When LiIn5Se8 (space group F-43m, cubic) is calculated with DD-r2SCANH with spin-orbit coupling, the excess of the least direct gap over the band gap by DD-r2SCANH is 0.01 eV.
When α-cristobalite SiO2 (space group P4_12_12, tetragonal) is calculated with DD-r2SCANH, the excess of the least direct gap over the band gap by DD-r2SCANH is 0.00 eV.
When Ti2Ir2SnTe (space group I-42d, tetragonal) is calculated with DD-r2SCANH with spin-orbit coupling, the excess of the least direct gap over the band gap by DD-r2SCANH is 0.00 eV.
When Rb2TiO3 (space group Cmcm) is calculated with DD-r2SCANH with spin-orbit coupling, the excess of the least direct gap over the band gap by DD-r2SCANH is 0.10 eV.
We ran DD-r2SCANH with spin-orbit coupling on Ru3SeS5 (space group P2_12_12_1, orthorhombic) and found that its excess of the least direct gap over the band gap by DD-r2SCANH is 0.07 eV.
We ran DD-r2SCANH with spin-orbit coupling on Hf4Zr16O37S (space group P1) and found that its excess of the least direct gap over the band gap by DD-r2SCANH is 0.02 eV.
We ran DD-r2SCANH with spin-orbit coupling on BiScO3 (space group C2/c, monoclinic) and found that its excess of the least direct gap over the band gap by DD-r2SCANH is 0.16 eV.
When MgIn2Se2S2 (space group Imma, orthorhombic) is calculated with DD-r2SCANH with spin-orbit coupling, the excess of the least direct gap over the band gap by DD-r2SCANH is 0.00 eV.